1. ordered CrSe$_{0.5}$Te$_{0.5}$ (P$\bar{3}$m1, trigonal), neutral antisite Te on the Se sublattice (Te$_{Se}$), 32-atom cell: PBE DOS within ~0.4 eV of E$_{F}$ 0.559 states/eV per atom, spin polarisation of the electronic states near the Fermi level 54.04 %, net magnetic moment of the simulation cell (spin only) 62.54 μ_B, maximum atom-resolved spin moment 3.654 μ_B
2. In$_{4}$Ga$_{2}$Se$_{5}$S (Cm, monoclinic), nanosheet, 2 layers: HSE06@PBE calculated direct gap E$_{g}$,dir 1.899 eV
3. Sn$_{3}$S$_{5}$Se (P3m1, trigonal), neutral antisite Se on the S sublattice (Se$_{S}$) (site 1 of 5), 36-atom cell, from the pure elements: LDA (remark: doubtful: it includes the strain energy of another functional's geometry) formation enthalpy 0.3 eV
4. zinc blende aluminum arsenide(110) slab, 12.2 Å film: r2SCAN (remark: doubtful: it includes the strain energy of another functional's geometry) surface formation energy 0.9 J/m2